First-principles data

crystal, space group, case, method, remark, result
MgO2, Pa-3, "point defect As_Mg, 1 in every 16 substituted", rev-vdW-DF2, doubtful: the cell's symmetry or starting geometry may have kept it from a lower structure, max. atomic spin moment ms 0.062 μB
YScN2, I41/amd, -, SevenNet-0 (machine-learned potential), -, enthalpy of formation -1.80 eV per atom
NbRu2Al, Fm-3m, "Mg substituting for Nb, 1 in 8", MS0, -, density of electronic states g(E) within roughly 0.4 eV on either side of the Fermi level 0.412 states/eV per atom
BaAgCuAs2, P4/nmm, -, r2SCAN, -, calculated electronic band gap 0.00 eV
SrRu2GeP, I4mm, "point defect Pd_Ru, 1 in every 10 substituted", SevenNet-l3i5 (machine-learned potential), -, substitution energy E_sub -0.31 eV
FePt2Ga(100), I4/mmm, d_slab = 7.8 Å, r2SCAN, -, magnetic moment per atom 0.92 μ_B/atom
LuCr4Al8, I4/mmm, "neutral point defect Va_Cr, 26-atom cell, μi = μi(pure element)", PET-OMat-S (machine-learned potential), -, ΔEf 1.30 eV
NaTaO3, Cmcm, "neutral O vacancy (site 3 of 3), 40-atom cell, from the pure elements", WC, doubtful: it includes the strain energy of another functional's geometry, ΔEf 6.44 eV